hydroxylated monoclinic HfO2(-111) with 2.3 terminal and 2.3 bridging OH/nm², reaction W(CO)6 → W(CO)5* + CO (neutral ligand's displacement), slab model with a 1.31 nm² lateral cell by rev-vdW-DF2//r²SCAN+rVV10 (remark: not checked against measurements; the barrier may be largely the molecule's release from another site) => transition-state energy (relative to the separated reactants) 0.69 eV, reverse barrier (from the adsorbed products) 0.73 eV
reactant complex of the gas-phase ligand exchange RhCl3 + Si(CH3)3(N(CH3)2) → Rh(N(CH3)2)Cl2 + SiCl(CH3)3, multiplicity: singlet by r²SCAN-D4//ωB97X-D3(BJ) (remark: not checked against measurements; a ground state's spin is unsure) => enthalpy at 298 K relative to the separated reactants -177.2 kJ/mol